Calculated properties

Hf3B [Pnma, #62]
functional: r²SCAN
remark: the magnetic order is undecided
largest local moment: 0.06 μB
magnetisation μ0M: 0.05 T
magnitude of the spin polarisation P at the Fermi energy: 1 %
magnetic energy difference ΔE = E_other − EFM (lowest-energy other order): 1 meV per magnetic atom

CrGe2O6 [Fdd2]
functional: r2SCAN+U
remark: the magnetic order is undecided
largest local moment: 1.78 μB
magnetisation μ0M: 0.28 T
magnetic energy difference ΔE = E_other − EFM (lowest-energy other order): 0.0 meV per magnetic atom

BaRu6O12 [I4/m, #87]
functional: r²SCAN
largest local moment: 0.75 μB
magnetisation μ0M: 0.00 T
magnitude of the spin polarisation P at the Fermi energy: 0.00 %

FeSeF7 [R3c, #161]
functional: r2SCAN+U+rVV10
largest local moment: 4.07 μB
magnetisation μ0M: 0.00 T
magnetic energy difference ΔE = E_other − EFM (lowest-energy other order): -85 meV per magnetic atom

CrRu [Pmma, #51]
functional: r²SCAN
largest local moment: 2.38 μB
magnetisation μ0M: 0.00 T
magnitude of the spin polarisation P at the Fermi energy: 0.00 %
magnetic energy difference ΔE = E_other − EFM (lowest-energy other order): -28 meV per magnetic atom

Sr4CuO5 [Pmmn]
functional: r²SCAN
largest local moment: 0.47 μB
magnetisation μ0M: 0.00 T
magnetic energy difference ΔE = E_other − EFM (lowest-energy other order): -80 meV per magnetic atom

Mn2Ga6P [Cmm2]
functional: r²SCAN
largest local moment: 3.70 μB
magnetisation μ0M: 0.00 T
magnitude of the spin polarisation P at the Fermi energy: 1 %

Ho2CrO2S4 [P21/m]
functional: r2SCAN+rVV10
remark: 4f moments left out
largest local moment: 2.68 μB
magnetisation μ0M: 0.00 T
magnitude of the spin polarisation P at the Fermi energy: 0.00 %
magnetic energy difference ΔE = E_other − EFM (lowest-energy other order): -37 meV per magnetic atom

VRh [Pm-3m, #221]
functional: r²SCAN
largest local moment: 1.52 μB
magnetisation μ0M: 0.82 T
magnitude of the spin polarisation P at the Fermi energy: 77 %
magnetic energy difference ΔE = E_other − EFM (lowest-energy other order): 13 meV per magnetic atom

TiV2S7 [P-1, #2]
functional: r2SCAN+rVV10
remark: the magnetic order is undecided
largest local moment: 1.23 μB
magnetisation μ0M: 0.06 T
magnitude of the spin polarisation P at the Fermi energy: 75 %
magnetic energy difference ΔE = E_other − EFM (lowest-energy other order): -4 meV per magnetic atom

Co2RhSi [R-3m, #166]
functional: r²SCAN
remark: the magnetic order is undecided
largest local moment: 2.09 μB
magnetisation μ0M: 0.00 T
magnitude of the spin polarisation P at the Fermi energy: 0.00 %
magnetic energy difference ΔE = E_other − EFM (lowest-energy other order): -2 meV per magnetic atom

Cu8In6RhSnO16 [P-1, #2]
functional: r²SCAN
remark: the magnetic order is undecided
largest local moment: 0.67 μB
magnetisation μ0M: 0.00 T
magnitude of the spin polarisation P at the Fermi energy: 0.00 %

Mn3TiN3 [P4/mmm, #123]
functional: r²SCAN
remark: the magnetic order is undecided
largest local moment: 3.44 μB
magnetisation μ0M: 0.00 T
magnitude of the spin polarisation P at the Fermi energy: 0.00 %
magnetic energy difference ΔE = E_other − EFM (lowest-energy other order): -175.6 meV per magnetic atom

Ti2VSiP5 [P3m1, #156]
functional: r2SCAN+rVV10
largest local moment: 1.42 μB
magnetisation μ0M: 0.00 T
magnitude of the spin polarisation P at the Fermi energy: 0.00 %
magnetic energy difference ΔE = E_other − EFM (lowest-energy other order): -93 meV per magnetic atom

CoMn2S3 [Immm]
functional: r2SCAN+rVV10
largest local moment: 4.23 μB
magnetisation μ0M: 0.00 T
magnetic energy difference ΔE = E_other − EFM (lowest-energy other order): -97 meV per magnetic atom

NiTeO4 [I4_1md, #109]
functional: r2SCAN+U
largest local moment: 1.69 μB
magnetisation μ0M: 0.00 T
magnetic energy difference ΔE = E_other − EFM (lowest-energy other order): -24 meV per magnetic atom